Simulation summary

compound	symmetry	case	functional	remark	mean electron mass [electron masses]
orthorhombic ordered CsInBr1.5Cl1.5	Fmm2	-	PBEsol	-	0.26
ferroelectric orthorhombic hafnium oxide	-	-1% biaxial strain in the (001) plane	PBE	-	2.06
GeSiO4	C2	-1.5% uniaxial strain along [100]	PBE	-	0.60
orthorhombic MgPb2S2Se	Imm2	-3% biaxial strain in the (001) plane	PBEsol	doubtful: the gap is so narrow that the bands may be inverted	0.22
monoclinic ordered MoS1.5Se0.5	C2/m	-0.8% biaxial strain in the (100) plane	PBE+D3(BJ)	doubtful	0.54
orthorhombic ordered W0.75Mo0.25S2	Pmm2	-0.8% biaxial strain in the (010) plane	PBE+D3(BJ)	doubtful	0.58
rhombohedral ordered In0.2Ga0.8P	R3m	at 0.5 GPa	SCAN	doubtful: the result may have an error that comes from the set-up or the analysis	0.21
rhombohedral Zn3InAlO6	R3m	-	LDA	-	0.25
monoclinic CuTe2Cl	P2_1/c	-	PBE+D3(BJ)	-	0.59
Al2ScInN4	P2/m	+2.4% uniaxial strain along [001]	SCAN	doubtful	0.42
orthorhombic CsSnBr3	Pnma	-	r2SCAN	-	0.64
rhombohedral NaY2FeO6	R-3	-	mBJ	-	2.79
rhombohedral ordered AlP0.5As0.5	R3m	on the lattice of Ga2PAs	PBEsol	-	0.31
alumotantite (aluminum tantalate)	-	-1% uniaxial strain along [010]	PBEsol	doubtful	1.11
monoclinic ordered Sc0.8Ga0.2N	C2/m	+2% biaxial strain in the (100) plane, other dimensions held	PBE	-	0.33
Pb5SeTe4	R-3m	-3% uniaxial strain along [11-20]	PBEsol	doubtful: the gap is so narrow that the bands may be inverted	0.12